DFT results

| Crystal | System | Functional | Remark | Transition-state energy (relative to the separated reactants) [eV] | Activation barrier (from the adsorbed state) [eV] |
|---|---|---|---|---|---|
| non-crystalline SiO$_{2}$ with 4.1 surface OH groups per square nanometer | reaction [C5H13O2Si]* + Ru(tmm)(CO)3 → [C5H13O2Si]Ru(tmm)(CO)2* + CO (Ru(tmm)(CO)3 = tricarbonyl(trimethylenemethane)ruthenium) at a full inhibitor layer of trimethoxy(propyl)silane (bound by Si(nPr)(OMe)3 + H* → SiC5H13O2* + CH4O; 2.8 per nm²), less one molecule per cell,, slab cell with a surface area of 1.45 nm² | r2SCAN+rVV10 | not checked against measurements; an unconfirmed saddle; one patch of a glass that a learned potential made; the slab has a lower form | 1.32 | 2.16 |